{"formula": "InxAl1−xSb (x = 0.375)/InAs1−xPx (x = 0.5) interface, pseudomorphic on GaSb(001)", "xc": "HSE06+SOC", "electron barrier from the first layer into the second [eV]": -1.158, "hole barrier from the first layer into the second [eV]": 0.589, "calculated first layer's gap [eV]": 1.180, "calculated second layer's gap [eV]": 0.610}
{"formula": "cubic RbH(100)/cubic ZnS(100) stack", "xc": "r2SCAN+rVV10", "work of separation [J/m²]": 0.71, "shortest distance across [Å]": 1.61, "interface dipole [eV]": -1.58}